First-principles data

DFT-r2SCAN gives tetragonal Mg2LaGe (space group P4/mmm) a DOS(E_F) of 0.41 per eV per atom.
DFT-r2SCAN predicts that hexagonal Al5Mn2 (space group P6_3/mmc) has a DOS(E_F) of 0.28 per eV per atom.
DFT-r2SCAN predicts that tetragonal Pt5ZrMg4 (space group P4/mmm) has a DOS(E_F) of 0.35 per eV per atom.
DFT-r2SCAN gives MgNiIrSn (space group I-4m2) a DOS(E_F) of 0.34 per eV per atom.
DFT-r2SCAN gives tetragonal RhCaN (space group P4/mmm) a DOS(E_F) of 0.39 per eV per atom.
r2SCAN+U predicts that rhombohedral Mn3SbP6O24 (space group R3) has a DOS(E_F) of 0.34 per eV per atom.
DFT-r2SCAN gives tetragonal Ag3YCa2 (space group P4/mmm) a DOS(E_F) of 0.70 per eV per atom.
DFT-r2SCAN predicts that tetragonal In8NiMg2 (space group P4/mmm) has a DOS(E_F) of 0.41 per eV per atom.
DFT-r2SCAN predicts that GdVOSe2 (space group C2/m) has a DOS(E_F) of 0.046 per eV per atom.
DFT-r2SCAN gives cubic Sc3BSb (space group Pm-3m) a DOS(E_F) of 0.51 per eV per atom.
r2SCAN+rVV10 gives monoclinic La4Sb2N2S (space group C2/m) a DOS(E_F) of 0.11 per eV per atom.
DFT-r2SCAN predicts that monoclinic VNbMnSe4 (space group Cm) has a DOS(E_F) of 0.17 per eV per atom.
DFT-r2SCAN gives Mg3RhPd2In3 (space group P-62m) a DOS(E_F) of 0.37 per eV per atom.
r2SCAN+rVV10 gives monoclinic MoTa2S6 (space group C2/m) a DOS(E_F) of 0.26 per eV per atom.
DFT-r2SCAN gives hexagonal Ni20Y6P13 (space group P-6) a DOS(E_F) of 0.54 per eV per atom.
DFT-r2SCAN predicts that orthorhombic Sn5Ti6 (space group Immm) has a DOS(E_F) of 0.67 per eV per atom.